Calculations on an O atom (bonded to 2 In and 1 Zn; 3.73 Å from the defect) at interstitial H (charge +1; as a hydroxyl; nearest metals Zn at 2.4 Å, Zn at 2.6 Å, In at 2.7 Å, Ga at 3.0 Å and In at 3.0 Å) in amorphous InGaZnO4 (cooled at 270 K/ps) with HSE06 on r²SCAN geometries (remark: such values missed their lab check; a learned potential made the glass; includes a lasting rearrangement of the glass) yield a ¹⁷O NMR quadrupolar coupling parameter C_Q of 3.85 MHz.